At the r2SCAN+rVV10 shifted to the HSE06 gap level, K4PtP2S8 (P-1) shows an energy at which direct absorption first reaches 1 per micrometre of 3.39 eV, a computed offset of the absorption onset above the band gap of 0.18 eV, an energy at which direct absorption first reaches 10 per micrometre of 4.06 eV, a direct contribution to the absorption coefficient at 589 nm of 0.00 per μm and a limiting efficiency of a 0.5-micrometre-thick solar cell based on the direct absorption spectrum of 1.4 %. At the r2SCAN shifted to the HSE06 gap level, Y13La3O24 (No. 5) shows an energy at which direct absorption first reaches 1 per micrometre of 5.42 eV, a computed offset of the absorption onset above the band gap of 0.20 eV, an energy at which direct absorption first reaches 10 per micrometre of 6.24 eV, a direct contribution to the absorption coefficient at 589 nm of 0.00 per μm and a limiting efficiency of a 0.5-micrometre-thick solar cell based on the direct absorption spectrum of 0.0 %. According to r2SCAN+rVV10 shifted to the HSE06 gap, alpha-ZrNCl has an energy at which direct absorption first reaches 1 per micrometre of 2.91 eV, a computed offset of the absorption onset above the band gap of 0.00 eV, an energy at which direct absorption first reaches 10 per micrometre of 4.20 eV, a direct contribution to the absorption coefficient at 589 nm of 0.00 per μm and a limiting efficiency of a 0.5-micrometre-thick solar cell based on the direct absorption spectrum of 5.5 %. According to r2SCAN shifted to the HSE06 gap, KSbS2O8 (No. 14) has an energy at which direct absorption first reaches 1 per micrometre of 6.10 eV, a computed offset of the absorption onset above the band gap of 0.10 eV, an energy at which direct absorption first reaches 10 per micrometre of 6.23 eV, a direct contribution to the absorption coefficient at 589 nm of 0.00 per μm and a limiting efficiency of a 0.5-micrometre-thick solar cell based on the direct absorption spectrum of 0.0 %. At the r2SCAN+rVV10 shifted to the HSE06 gap level, C9H8MgN2O6 (No. 9) shows an energy at which direct absorption first reaches 1 per micrometre of 4.53 eV, a computed offset of the absorption onset above the band gap of 0.03 eV, an energy at which direct absorption first reaches 10 per micrometre of 4.58 eV, a direct contribution to the absorption coefficient at 589 nm of 0.00 per μm and a limiting efficiency of a 0.5-micrometre-thick solar cell based on the direct absorption spectrum of 0.0 %. At the r2SCAN shifted to the HSE06 gap + SOC level, TlCs4Br5 (No. 79) shows an energy at which direct absorption first reaches 1 per micrometre of 4.35 eV, a computed offset of the absorption onset above the band gap of 0.00 eV, an energy at which direct absorption first reaches 10 per micrometre of 4.35 eV, a direct contribution to the absorption coefficient at 589 nm of 0.00 per μm and a limiting efficiency of a 0.5-micrometre-thick solar cell based on the direct absorption spectrum of 0.0 %. According to r2SCAN shifted to the HSE06 gap, SnAg2BaF8 (No. 10) has an energy at which direct absorption first reaches 1 per micrometre of 4.45 eV, a computed offset of the absorption onset above the band gap of 1.01 eV, an energy at which direct absorption first reaches 10 per micrometre of 7.35 eV, a direct contribution to the absorption coefficient at 589 nm of 0.00 per μm and a limiting efficiency of a 0.5-micrometre-thick solar cell based on the direct absorption spectrum of 0.1 %. At the r2SCAN+rVV10 shifted to the HSE06 gap level, MnTe (No. 62) shows an energy at which direct absorption first reaches 1 per micrometre of 2.94 eV, a computed offset of the absorption onset above the band gap of 0.16 eV, an energy at which direct absorption first reaches 10 per micrometre of 3.16 eV, a direct contribution to the absorption coefficient at 589 nm of 0.00 per μm and a limiting efficiency of a 0.5-micrometre-thick solar cell based on the direct absorption spectrum of 5.6 %. At the r2SCAN shifted to the HSE06 gap level, MgNa2O2 (No. 14) shows an energy at which direct absorption first reaches 1 per micrometre of 4.06 eV, a computed offset of the absorption onset above the band gap of 0.15 eV, an energy at which direct absorption first reaches 10 per micrometre of 4.60 eV, a direct contribution to the absorption coefficient at 589 nm of 0.00 per μm and a limiting efficiency of a 0.5-micrometre-thick solar cell based on the direct absorption spectrum of 0.0 %. At the r2SCAN shifted to the HSE06 gap level, CaH4P2O8 (No. 2) shows an energy at which direct absorption first reaches 1 per micrometre of 7.96 eV, a computed offset of the absorption onset above the band gap of 0.93 eV, an energy at which direct absorption first reaches 10 per micrometre of 8.85 eV, a direct contribution to the absorption coefficient at 589 nm of 0.00 per μm and a limiting efficiency of a 0.5-micrometre-thick solar cell based on the direct absorption spectrum of 0.0 %. According to r2SCAN shifted to the HSE06 gap + SOC, KCaBiCl6 (P-31c) has an energy at which direct absorption first reaches 1 per micrometre of 4.05 eV, a computed offset of the absorption onset above the band gap of 0.01 eV, an energy at which direct absorption first reaches 10 per micrometre of 4.05 eV, a direct contribution to the absorption coefficient at 589 nm of 0.00 per μm and a limiting efficiency of a 0.5-micrometre-thick solar cell based on the direct absorption spectrum of 0.0 %. According to r2SCAN+rVV10 shifted to the HSE06 gap, SrNaKCl4 (No. 74) has an energy at which direct absorption first reaches 1 per micrometre of 6.30 eV, a computed offset of the absorption onset above the band gap of 0.15 eV, an energy at which direct absorption first reaches 10 per micrometre of 7.60 eV, a direct contribution to the absorption coefficient at 589 nm of 0.00 per μm and a limiting efficiency of a 0.5-micrometre-thick solar cell based on the direct absorption spectrum of 0.0 %. At the r2SCAN shifted to the HSE06 gap level, CaMg2Al2N4 (Cm) shows an energy at which direct absorption first reaches 1 per micrometre of 3.87 eV, a computed offset of the absorption onset above the band gap of 0.46 eV, an energy at which direct absorption first reaches 10 per micrometre of 4.55 eV, a direct contribution to the absorption coefficient at 589 nm of 0.00 per μm and a limiting efficiency of a 0.5-micrometre-thick solar cell based on the direct absorption spectrum of 0.5 %. According to r2SCAN shifted to the HSE06 gap, GaPbCsF6 (No. 149) has an energy at which direct absorption first reaches 1 per micrometre of 6.15 eV, a computed offset of the absorption onset above the band gap of 0.36 eV, an energy at which direct absorption first reaches 10 per micrometre of 6.24 eV, a direct contribution to the absorption coefficient at 589 nm of 0.00 per μm and a limiting efficiency of a 0.5-micrometre-thick solar cell based on the direct absorption spectrum of 0.0 %. According to r2SCAN shifted to the HSE06 gap, Cs3B6H12Se4Br (No. 186) has an energy at which direct absorption first reaches 1 per micrometre of 5.66 eV, a computed offset of the absorption onset above the band gap of 0.04 eV, an energy at which direct absorption first reaches 10 per micrometre of 5.76 eV, a direct contribution to the absorption coefficient at 589 nm of 0.00 per μm and a limiting efficiency of a 0.5-micrometre-thick solar cell based on the direct absorption spectrum of 0.0 %. At the r2SCAN+rVV10 shifted to the HSE06 gap level, C4H6N2O6 (P-1) shows an energy at which direct absorption first reaches 1 per micrometre of 4.98 eV, a computed offset of the absorption onset above the band gap of 0.23 eV, an energy at which direct absorption first reaches 10 per micrometre of 5.82 eV, a direct contribution to the absorption coefficient at 589 nm of 0.00 per μm and a limiting efficiency of a 0.5-micrometre-thick solar cell based on the direct absorption spectrum of 0.0 %. At the r2SCAN+U shifted to the HSE06 gap level, Na2NiC2O6 (No. 148) shows an energy at which direct absorption first reaches 1 per micrometre of 5.43 eV, a computed offset of the absorption onset above the band gap of 0.29 eV, an energy at which direct absorption first reaches 10 per micrometre of 5.92 eV, a direct contribution to the absorption coefficient at 589 nm of 0.00 per μm and a limiting efficiency of a 0.5-micrometre-thick solar cell based on the direct absorption spectrum of 0.0 %. At the r2SCAN+rVV10 shifted to the HSE06 gap level, NpIn2CsI6 (No. 146) shows an energy at which direct absorption first reaches 1 per micrometre of 3.14 eV, a computed offset of the absorption onset above the band gap of 0.47 eV, an energy at which direct absorption first reaches 10 per micrometre of 3.97 eV, a direct contribution to the absorption coefficient at 589 nm of 0.00 per μm and a limiting efficiency of a 0.5-micrometre-thick solar cell based on the direct absorption spectrum of 2.6 %. At the r2SCAN+U shifted to the HSE06 gap level, NiCuSrF6 (No. 5) shows an energy at which direct absorption first reaches 1 per micrometre of 5.38 eV, a computed offset of the absorption onset above the band gap of 0.81 eV, an energy at which direct absorption first reaches 10 per micrometre of 7.59 eV, a direct contribution to the absorption coefficient at 589 nm of 0.00 per μm and a limiting efficiency of a 0.5-micrometre-thick solar cell based on the direct absorption spectrum of 0.0 %. According to r2SCAN shifted to the HSE06 gap, NdPr2Rb3O6 (No. 12) (remark: 4f levels left out) has an energy at which direct absorption first reaches 1 per micrometre of 4.86 eV, a computed offset of the absorption onset above the band gap of 0.06 eV, an energy at which direct absorption first reaches 10 per micrometre of 5.26 eV, a direct contribution to the absorption coefficient at 589 nm of 0.00 per μm and a limiting efficiency of a 0.5-micrometre-thick solar cell based on the direct absorption spectrum of 0.0 %. At the r2SCAN+U+rVV10 shifted to the HSE06 gap level, MnCu2K2Cl6 (No. 12) shows an energy at which direct absorption first reaches 1 per micrometre of 3.88 eV, a computed offset of the absorption onset above the band gap of 0.25 eV, an energy at which direct absorption first reaches 10 per micrometre of 4.45 eV, a direct contribution to the absorption coefficient at 589 nm of 0.00 per μm and a limiting efficiency of a 0.5-micrometre-thick solar cell based on the direct absorption spectrum of 0.2 %. According to r2SCAN shifted to the HSE06 gap, GaAgGeO4 (No. 82) has an energy at which direct absorption first reaches 1 per micrometre of 3.49 eV, a computed offset of the absorption onset above the band gap of 0.58 eV, an energy at which direct absorption first reaches 10 per micrometre of 5.26 eV, a direct contribution to the absorption coefficient at 589 nm of 0.00 per μm and a limiting efficiency of a 0.5-micrometre-thick solar cell based on the direct absorption spectrum of 1.2 %. At the r2SCAN+rVV10 shifted to the HSE06 gap level, CsKLi2Te2 (P4mm) shows an energy at which direct absorption first reaches 1 per micrometre of 3.11 eV, a computed offset of the absorption onset above the band gap of 0.12 eV, an energy at which direct absorption first reaches 10 per micrometre of 3.60 eV, a direct contribution to the absorption coefficient at 589 nm of 0.00 per μm and a limiting efficiency of a 0.5-micrometre-thick solar cell based on the direct absorption spectrum of 3.2 %. According to r2SCAN+rVV10 shifted to the HSE06 gap, C14H28N2O12Zn (P-1) has an energy at which direct absorption first reaches 1 per micrometre of 4.43 eV, a computed offset of the absorption onset above the band gap of 0.23 eV, an energy at which direct absorption first reaches 10 per micrometre of 5.03 eV, a direct contribution to the absorption coefficient at 589 nm of 0.00 per μm and a limiting efficiency of a 0.5-micrometre-thick solar cell based on the direct absorption spectrum of 0.0 %. At the r2SCAN+U shifted to the HSE06 gap level, Co3Na2O6 (No. 12) shows an energy at which direct absorption first reaches 1 per micrometre of 2.81 eV, a computed offset of the absorption onset above the band gap of 0.02 eV, an energy at which direct absorption first reaches 10 per micrometre of 3.00 eV, a direct contribution to the absorption coefficient at 589 nm of 0.00 per μm and a limiting efficiency of a 0.5-micrometre-thick solar cell based on the direct absorption spectrum of 6.9 %. According to r2SCAN+rVV10 shifted to the HSE06 gap, C10H14 (P21/c) has an energy at which direct absorption first reaches 1 per micrometre of 4.95 eV, a computed offset of the absorption onset above the band gap of 0.07 eV, an energy at which direct absorption first reaches 10 per micrometre of 5.04 eV, a direct contribution to the absorption coefficient at 589 nm of 0.00 per μm and a limiting efficiency of a 0.5-micrometre-thick solar cell based on the direct absorption spectrum of 0.0 %. According to r2SCAN+rVV10 shifted to the HSE06 gap, ZnK2Te2 (No. 72) has an energy at which direct absorption first reaches 1 per micrometre of 3.31 eV, a computed offset of the absorption onset above the band gap of 0.41 eV, an energy at which direct absorption first reaches 10 per micrometre of 3.61 eV, a direct contribution to the absorption coefficient at 589 nm of 0.00 per μm and a limiting efficiency of a 0.5-micrometre-thick solar cell based on the direct absorption spectrum of 2.3 %. According to r2SCAN+rVV10 shifted to the HSE06 gap, C8H9BrN2O4 (P-1) has an energy at which direct absorption first reaches 1 per micrometre of 3.20 eV, a computed offset of the absorption onset above the band gap of 0.14 eV, an energy at which direct absorption first reaches 10 per micrometre of 4.72 eV, a direct contribution to the absorption coefficient at 589 nm of 0.00 per μm and a limiting efficiency of a 0.5-micrometre-thick solar cell based on the direct absorption spectrum of 1.6 %. According to r2SCAN shifted to the HSE06 gap, YPb2RbF8 (No. 47) has an energy at which direct absorption first reaches 1 per micrometre of 6.21 eV, a computed offset of the absorption onset above the band gap of 0.52 eV, an energy at which direct absorption first reaches 10 per micrometre of 6.44 eV, a direct contribution to the absorption coefficient at 589 nm of 0.00 per μm and a limiting efficiency of a 0.5-micrometre-thick solar cell based on the direct absorption spectrum of 0.0 %. At the r2SCAN+U shifted to the HSE06 gap level, FeCu2F9 (No. 164) shows an energy at which direct absorption first reaches 1 per micrometre of 3.14 eV, a computed offset of the absorption onset above the band gap of 0.05 eV, an energy at which direct absorption first reaches 10 per micrometre of 3.33 eV, a direct contribution to the absorption coefficient at 589 nm of 0.00 per μm and a limiting efficiency of a 0.5-micrometre-thick solar cell based on the direct absorption spectrum of 3.2 %. According to r2SCAN shifted to the HSE06 gap, NaSr2AcF8 (Pmmm) has an energy at which direct absorption first reaches 1 per micrometre of 8.46 eV, a computed offset of the absorption onset above the band gap of 0.60 eV, an energy at which direct absorption first reaches 10 per micrometre of 9.45 eV, a direct contribution to the absorption coefficient at 589 nm of 0.00 per μm and a limiting efficiency of a 0.5-micrometre-thick solar cell based on the direct absorption spectrum of 0.0 %. At the r2SCAN shifted to the HSE06 gap level, Sr2NaIO6 (No. 14) shows an energy at which direct absorption first reaches 1 per micrometre of 5.19 eV, a computed offset of the absorption onset above the band gap of 0.46 eV, an energy at which direct absorption first reaches 10 per micrometre of 5.77 eV, a direct contribution to the absorption coefficient at 589 nm of 0.00 per μm and a limiting efficiency of a 0.5-micrometre-thick solar cell based on the direct absorption spectrum of 0.0 %.